First-principles data

## NiPdScZn in F-43m
r2SCAN meta-GGA results
modulus of rigidity (G): 20.0 GPa
E: 57.3 GPa
Poisson's coefficient ν: 0.43
ρ: 7.81 g/cm3
inverse volume compressibility: 136 GPa
A^U: 30